{"formula": "W₄NiGaS₈", "sg": "F-43m", "xc": "vdW-DF", "density of electronic states g(E) within roughly 0.4 eV on either side of the Fermi level [states/eV per atom]": 0.446}
{"formula": "Ta2VSnSe8", "sg": "P3m1", "xc": "rev-vdW-DF2", "density of electronic states g(E) within roughly 0.4 eV on either side of the Fermi level [states/eV per atom]": 0.521, "electron spin polarization in an energy window around EF [%]": 27.69, "highest spin moment of any atom [Bohr magnetons]": 1.229}